{"formula": "Pt2In3", "sg": "P-3m1, #164", "case": "Be substitutional on In (Be_In) (11-fold site), on 1 of 18 sublattice sites", "xc": "PBEsol", "remark": "doubtful", "substitutional energy [eV]": 0.78}
{"formula": "BaAg2Zn2", "sg": "I4/mmm, #139", "case": "Ga substitutional on Zn (Ga_Zn), on 1 of 10 sublattice sites", "xc": "r2SCAN+D3(BJ)", "substitutional energy [eV]": -0.30}